First-principles data

Task: estimate the B3LYP-D4/C-PCM result for NH$_{3}$-assisted hydrolysis of the B-O bond in B(OH)F-OSi(OH)$_{3}$ (a borosilicate glass cluster model) in aqueous solution (3 additional explicit water molecules, 1 M etchant, associative mechanism) (remark: this method missed its lab check).
Answer: Gibbs energy change at 25 °C on going from the structure at the foot of the ωB97M-V barrier to the one at its top 55.1 kJ/mol

Q: What does B3LYP-D4/C-PCM give for the aqueous cleavage of the Si-N bond of Si(NH2)(OH)2-N(SiH3)2 (a cluster model of silicon nitride) by two HF (3 further explicit waters, etchant at 1 mol/L, its parts already together, associative path) (remark: this method missed its lab check; probably overstates the barrier, as another protonated group would leave first; ωB97M-V's Si-N barriers are far below those from measured etch rates)?
A: The Gibbs energy change at 25 °C on going from the structure at the foot of the ωB97M-V barrier to the one at its top is 32.0 kJ/mol.